Computed values

When C on Si's site next to interstitial H in alpha-quartz SiO2 [P3221] (net spin 1 μB at charge 0 and 0 μB at charge -1, in a metastable form at charge -1) is calculated with DD-r²SCAN (remark: it has rearranged away from the named sites; one charge is never the lowest (negative U)), the transition level ε(0/-) measured from the VBM is 8.09 eV and the transition level ε(0/-) measured down from the CBM is 2.50 eV.

When an O atom (bonded to 3 In and 1 Ga; 2.73 Å from the defect) at an O vacancy holding two H (charge +2; as one H on metal and a hydroxyl; the missing O was bonded to 3 In and 1 Ga; nearest metals Ga at 2.0 Å, In at 2.1 Å, In at 2.2 Å, In at 2.4 Å and In at 3.6 Å) in a-In-Ga-O (cation ratio In:Ga = 3:1) is calculated with DFT (r2SCAN) (remark: not checked against measurements; a learned potential made the glass; without the cell's charged background, about 0.2 eV higher per unit of positive charge; with the core hole its sign may differ), the O 1s binding energy shift in the initial-state approximation, relative to the O mean in the pristine film is 0.24 eV and the change in the atom's initial-state O 1s binding energy on introducing the defect is 0.13 eV.

We ran rev-vdW-DF2 on O2 on O-precovered Ir(211) (9.1 O/nm²) (1.09 nm² surface supercell) (remark: this method missed its lab check on clean surfaces; the layer rearranges into a higher form than its reference, and a lower one may exist; it may split as it lands; the layer has a lower arrangement that the search missed; the search may have missed a lower arrangement of the layer) and found that its change in adsorbate binding energy from the clean surface (positive = weakened, negative = strengthened) is 1.49 eV.

We ran DFT (r2SCAN) on Zn,O-codoped wurtzite Al0.67Sc0.33N with 2.08% of the cation sites occupied by Zn and 2.08% of the anion sites by O (fully relaxed, one Al31Sc16ZnN47O SQS, uniform switching through the layered hexagonal (P6_3/mmc) structure) (remark: the same calculation in r2SCAN+rVV10 missed its lab check; real films switch at far lower fields) and found that its forward intrinsic coercive field (maximum-slope estimate from the switching path) is 12.7 MV/cm and its intrinsic Ec from the steepest slope of the path (backward) is 12.3 MV/cm.

When a Zn interstitial defect (Zn_i) in beta-gallium sesquioxide [C2/m, no. 12] (charge state +2, free-carrier scattering neglected, defect concentration 1 × 10²⁰ cm⁻³, T = 300 K, RTA) is calculated with HSE06 (partly with r²SCAN force constants) + T-matrix and Boltzmann transport (remark: the same calculation in r2SCAN missed its lab check on dopants that give free carriers; the defect's scattering is probably a little low), the frequency up to which the spectral thermal conductivity integrates to 50% of κ_lat is 1.9 THz and the phonon mean free path at 50% cumulative thermal conductivity is 72 nm.

We ran B3LYP-D4/C-PCM on the second intermediate in the aqueous cleavage of the Si-O bond of Si(OSiH3)F2-OSiH3 (a cluster model of SiO2) by water (4 further explicit waters, in pure water, associative path; at this point: adduct) and found that its r(Si–O_leaving) is 1.661 Å.

We ran r²SCAN+rVV10 on the etch step (*Ge)2(*GeH)Si(OH) + HF(g) → (*Ge)(*GeH)SiF(OH) + *GeH (HF breaking the Si-Ge back bond) on dimer-reconstructed (100) face of Si0.5Ge0.5 with OH bound to each dimer's silicon atom and H to its germanium partner, alternating sides along the row (fourfold-coordinated Si, initially 1.66 Å from O and 2.38/2.39/2.46 Å from its Ge neighbors, 2.38 Å bond dissociates, 1.22 nm² simulation cell) (remark: one random arrangement of the alloy) and found that its outward dipole moment of the cell at the TS relative to the unreacted surface is -0.13 e Å, its Hirshfeld charge on the reacting Ge atom at the transition state is 0.02 e, its Hirshfeld charge on the reacting Si atom at the transition state is 0.24 e, its Hirshfeld charge on the reacting F atom at the transition state is -0.21 e, its Hirshfeld charge on the reacting H atom at the transition state is 0.01 e and its change in outward dipole moment per cell from the initial surface to the adsorbed products is -0.10 e Å.

When cubic ZnS (F-43m) doped with I on 6.25% of the S sites (1.6×10²¹ cm⁻³) (periodic charge-neutral doping, pristine r2SCAN lattice constants, SOC not included) is calculated with TASK on r²SCAN geometries (remark: not checked against measurements; the sampled k-points may miss some valleys), the Fermi level position above the CBM (pristine host, same electron density, compensating jellium) is 0.990 eV.

When a CuInP2S6-type monolayer of CuAlP2Se6 (row-wise antipolar order (alternate rows of unit cells flipped), polar-phase lattice constants) is calculated with DFT (r2SCAN) (remark: not checked against measurements), the energy relative to the polar phase is -81.6 meV per 10-atom cell.

When the reaction N-H* + Ge(OMe)4 → N-Ge(OMe)3* + MeOH (first ligand exchange) on β-Si3N4(0001) with 6.0 NH2 and 6.0 NH per nm² (1.50 nm² cell) is calculated with HSE06-D3(BJ)//r²SCAN+rVV10 with a ωB97M-V cluster correction (remark: not checked against measurements), the reactant adsorption energy (negative if bound) is -0.82 eV, the reaction energy with reactants and products at infinite separation is -0.50 eV, the reaction energy from isolated reactants to adsorbed products (before desorption) is -0.77 eV and the energy required to desorb the gaseous product is 0.27 eV.

We ran r²SCAN+rVV10 on one Li atom on free-standing monolayer 1H-MoS2 with two S vacancies, one in each face and as close as they can be, at 6% biaxial tension (where it lands) (remark: this method missed its lab check) and found that its vertical distance from the sheet midplane is 2.47 Å.

We ran DFT (r2SCAN) on W at the coincidence interface of Ir(111) with Si-terminated 3C-SiC(111) (one solute atom per 0.77 nm², matched at 4:3 surface cells, rotated by 30°, SiC strained by 1.9% and 1.9%) (remark: not checked against measurements; an idealized interface, with no sites tried inside the SiC; the conductor would break within itself first) and found that its surface segregation energy E_seg^surf relative to substitution in bulk Ir, solute on the Ir fracture surface (negative if bound) is -0.37 eV.

We ran binary-encounter-Bethe (BEB) theory on G0W0 levels//ωB97X-D3(BJ) on gaseous Ru(dmpd) (name: (2,4-dimethylpentadienyl)ruthenium) (remark: not checked against measurements) and found that its electron-impact total ionization cross section (TICS) at 50 eV is 27.5 Å², its electron-impact total ionization cross section (TICS) at 70 eV is 28.4 Å², its electron-impact total ionization cross section (TICS) at 100 eV is 27.2 Å², its electron-impact total ionization cross section (TICS) at 200 eV is 21.3 Å², its electron-impact total ionization cross section (TICS) at 500 eV is 12.4 Å² and its electron-impact total ionization cross section (TICS) at 1000 eV is 7.48 Å².

We ran TASK on interstitial hydrogen close to the interface of o-Hf0.5Zr0.5O2(100) with amorphous Al2O3 (site 6.5 Å deep in the orthorhombic Hf0.5Zr0.5O2 from interface 1, bound to 1 O (charge +1) or to 1 Hf + 1 Zr (charge -1)) (remark: one site in one model; a metastable level in HSE06; the H stays a proton, with its electrons on the stack's own atoms; its depth differs with its charge; the same calculation in HSE06 missed its lab check) and found that its (+1/0) charge transition level above the VBM of orthorhombic Hf0.5Zr0.5O2 is 5.03 eV and its (0/-1) charge transition level above the VBM of orthorhombic Hf0.5Zr0.5O2 is 2.03 eV.

We ran DFT (r2SCAN) on an In atom (bonded to 5 O; 3.43 Å from the defect) at interstitial H (charge +1; as a hydroxyl; nearest metals Zn at 2.5 Å, Zn at 2.5 Å, In at 2.7 Å, In at 3.0 Å and In at 3.0 Å) in a-In-Zn-O (cation ratio In:Zn = 1:1) (remark: such values missed their lab check, which had only other elements; a learned potential made the glass) and found that its nuclear quadrupole interaction constant C_Q(¹¹⁵In) is -127 MHz and its electric field gradient asymmetry parameter is 0.19.

We ran rev-vdW-DF2 on SiF3N(CH3)2* decomposition to N(CH3)2* and SiF3* over the Si-terminated (210) facet of HfSi (lattice parameters ordered b < c < a) (remark: DFT didn't follow the whole path) and found that its stretched N-Si bond length in the TS geometry (bond breaking) is 2.48 Å, its imaginary frequency of the transition state (magnitude, rigid slab) is 177 1/cm, its transition-state net Bader charge of the adsorbate is -0.94 e and its zero-point energy contribution to the forward activation barrier is -0.06 eV.

When Ge on Ga's site next to Mn on Ga's site in wurtzite GaN [P63mc] (net spin 4 μB at charge +1 and 5 μB at charge 0) is calculated with hybrid DFT (HSE06) (remark: such barriers missed their lab check, and real ones can be far lower), the classical electron-capture energy barrier from the crossing of the configuration-coordinate curves, initial charge +1 is 0.54 eV, the Marcus-theory energy barrier to electron capture, initial charge +1 is 0.64 eV and the Marcus barrier height for hole trapping at the defect with charge 0 is 0.10 eV.

We ran optB88-vdW//rev-vdW-DF2 on the reaction MoH2Cp2* → MoH2(Cp)* + (Cp)* on Si-terminated Mo5Si3(110) (remark: the same calculation in rev-vdW-DF2 missed its lab check; the saddle has no imaginary mode on a rigid slab; DFT didn't follow the whole path) and found that its energy barrier for the surface reaction from the adsorbed initial state is 0.30 eV and its saddle-point energy with respect to the gaseous reactant is -1.34 eV.

When the reaction Si-O + H2S → Si-SH + H-O of one molecule with one Si-O bond in porous carbon-doped oxide (SiCOH) with a methyl-to-silicon ratio of 2:3 (Si27C18O45H54 supercell) (single site chosen for a low-energy transition state: bond length 1.63 Å, Si under attack with 3 O and 1 C neighbors, departing O with 2 Si neighbors and a bond angle of 144°) is calculated with r²SCAN+rVV10 (remark: the glass is a bond-switching model; rough, as the saddle's unstable mode wasn't resolved), the zero-point energy correction to the transition-state energy relative to the free gas and the empty glass is 0.09 eV.

When a wurtzite-structured Al0.86B0.14N(0001) thin film with nitrogen-terminated MoN(0001) top and bottom electrodes shorted together (8 cation planes thick, ordered alloy with zigzag chains of the rarer cation, NiAs-type MoN strained to fit the film, abrupt single-domain model, at the interface that the polarization points toward) is calculated with r²SCAN+rVV10 (remark: not checked against measurements; the electrode is strained by up to 6.4%; an electrode reconstructed), the surface density of atomic contacts between the film's nitrogen and the electrode's nitrogen is 1.8 per nm², the shortest N(film)–N(electrode) distance is 1.45 Å, the mean interfacial contact distance d(N–N) between film and electrode is 1.45 Å, the interfacial Al–N contact density (Al in the film, N in the electrode) is 17.9 per nm², the shortest contact distance between film Al and electrode N atoms is 1.85 Å and the average Al(film)–N(electrode) bond length is 2.04 Å.

When atomic Cl adsorbed on Si-terminated TaSi2(10-12) precovered with 17.7 Ta per nm² (1.53 nm² cell) is calculated with rev-vdW-DF2 (remark: the surface itself rearranges; an adsorbed state may be short-lived; the layer has a lower arrangement that the search missed), the nearest surface Ta distance from adsorbate Cl is 2.47 Å.

When the •Si≡Si3 defect near the Si2N2O/Si(001) interface (1.0 Å into the Si from interface 2, total charge 0, reaction: Si• + H2O → Si-OH + H) is calculated with DFT (r2SCAN) (remark: one path at one site in one model; the bonds that change differ from those named; the released atom ends up bonded, not free; only H's modes are counted; not checked against measurements), the forward-barrier shift from zero-point motion with hydrogen is -0.184 eV, the ZPE(TS) − ZPE(initial state), D isotope is -0.130 eV, the zero-point shift of the backward barrier, protium is -0.105 eV, the ΔZPE‡_rev (D) is -0.074 eV, the zero-point energy correction to the reaction energy, with hydrogen is -0.080 eV and the ZPE correction to the reaction energy (D) is -0.056 eV.

When the reaction P-O + HBr → P-Br + H-O of one molecule with one P-O bond in PSG with a cation fraction P/(P + Si) of 1/9 (model Si32P4O74) (one typical scissile bond of 1.55 Å, first coordination shell of the attacked P: 4 O, of the leaving O: 1 P and 1 Si subtending 152°) is calculated with r²SCAN+rVV10 (remark: barely checked against measurements; the glass is a bond-switching model; probably about 0.2 eV too low, to judge by coupled cluster on molecules), the saddle-point energy (isolated molecule + pristine glass taken as zero) is 2.31 eV and the ETS − E(lowest state of the molecule beside the bond) is 2.41 eV.

When the O-O pair (O_i–O_i) in indium gallium zinc oxide [P2/m, no. 10] (ordered cations, spin moment of 1 μB in the +1 charge state and 0 μB in the 0 charge state) is calculated with HISS (remark: one charge is never the lowest (negative U); the pair isn't bound at some charges; one vibration describes it poorly; such values missed their lab check), the electron–phonon coupling strength (Huang–Rhys factor) in charge state +1, from the geometry of charge state 0 is 57, the effective harmonic phonon energy of the q = +1 potential energy curve in the +1/0 configuration coordinate diagram is 21 meV, the electron–phonon coupling strength (Huang–Rhys factor) in charge state 0, from the geometry of charge state +1 is 55, the effective harmonic phonon energy of the q = 0 potential energy curve in the +1/0 configuration coordinate diagram is 35 meV and the photoluminescence linewidth at 0 K for recombination of a conduction-band electron with the defect in charge state +1 is 0.42 eV.

We ran HSE06 on r²SCAN geometries on B on Ga's site at the Ga core of the 30° Shockley partial in GaSb [F-43m] (Burgers vector 1/6⟨112⟩, line along ⟨110⟩, glide plane (111), core structure: glide set, with its core atoms paired along the line, one defect per 17.3 Å of line) (remark: the same calculation in r2SCAN missed its lab check in Si; an electronic state is unsure) and found that its segregation energy to the dislocation for charge state 0, sign chosen so that positive means attraction is 0.36 eV.

When a shorted capacitor of wurtzite Al0.67Sc0.33N (0001) on Pt(111) and under W-ended WN(0001) (8 cation planes thick, ordered alloy with zigzag chains of the rarer cation, fcc Pt and NiAs-type WN strained to fit the film, abrupt single-domain model, polarized away from the top interface, planes counted from the interface that the polarization points away from) is calculated with r²SCAN+rVV10 (remark: not checked against measurements), the out-of-plane polar offset Δz(cation–anion) at cation plane 7 is 0.55 Å and the out-of-plane polar offset Δz(cation–anion) at cation plane 8 is 0.60 Å.

When tetragonal (P42/nmc) HfO2 with Lu on 6.25% of the cation sites and compensating vacancies on 1.56% of the O sites (clamped to the polar phase's (001) plane at -2% biaxial strain, in its own lowest orientation, one quasi-random Hf30Lu2O63 cell) is calculated with HSE06 on r²SCAN+rVV10 geometries (remark: not checked against measurements), the calculated energy band gap (counting any defect levels) is 5.93 eV.

We ran hybrid DFT (HSE06) on a Ti vacancy defect (VTi) in rutile titanium(IV) oxide (total spin moment of 2 μB in the 0 charge state and 1 μB in the -1 charge state) (remark: one charge is never the lowest (negative U); depends on the cell's size) and found that its mass-weighted displacement ΔQ between charge states 0 and -1 is 5.66 amu^½ Å and its peak atomic displacement for the 0/-1 charge-state pair is 0.96 Å.

When an N atom (in C12H29N3Ta; bonded to 2 C and Ta; one of 2 alike) of the adsorbed product of the step O-H* + Ta(NtBu)(NEt2)3 → O-Ta(NtBu)(NEt2)2* + HNEt2 on amorphous HfO2 with a surface OH density of 6.7 nm⁻² (adsorbate coverage of 0.84 per nm²) is calculated with PBEsol ΔSCF on r²SCAN+rVV10 geometries (remark: its lab check passed, but had no case like this; one small patch, and a learned potential made the glass; the product may have lower forms), the binding energy Eb of the nitrogen 1s level with respect to the vacuum level of the surface without adsorbates (calibrated to one measured line) is 401.93 eV.

We ran rev-vdW-DF2 on the reaction MoH2Cp2* → MoH2(Cp)* + (Cp)* on Mo(321) precovered with 6.6 CO per nm² (1.67 nm² surface supercell) (remark: this method missed its lab check on clean surfaces' barriers; the barrier may be too high, as the path starts above the reactants' lowest state) and found that its saddle-point energy with respect to the gaseous reactant is -3.08 eV and its TS energy shift, covered minus clean surface, gas-referenced is 1.47 eV.

We ran LAK on r²SCAN geometries on a Zn atom (bonded to 5 O; 3.03 Å from the defect) at an O vacancy with one H 3.7 Å away (charge -1; as H on metal; the missing O was bonded to 2 In and 2 Zn; the metals nearest to the vacant site are Zn at 1.8 Å, In at 2.0 Å, Zn at 2.3 Å, In at 2.7 Å and In at 3.4 Å) in a-InGaZnO (In:Ga:Zn = 5:1:6) (remark: such values missed their lab check; a learned potential made the glass; it may ionize in a larger cell; metals trap two of the electrons, and in HSE06 such forms are almost never as stable as charge +1) and found that its ⁶⁷Zn C_Q is 18.6 MHz.

We ran rev-vdW-DF2//r²SCAN+rVV10 on the reaction GeH4(g) → GeH3* + H* (dissociative adsorption; GeH3 goes to the Al atom and H to the N atom) at two top atoms that face each other across a trough (bare Al and bare N) on bare AlN(10-10) surface (surface cell area 1.23 nm²) (remark: r2SCAN+rVV10 missed its lab check on barriers) and found that its activation barrier from the adsorbed state is 0.32 eV, its relative energy of the transition state (zero = separated reactants) is -0.19 eV and its reverse barrier is 1.65 eV.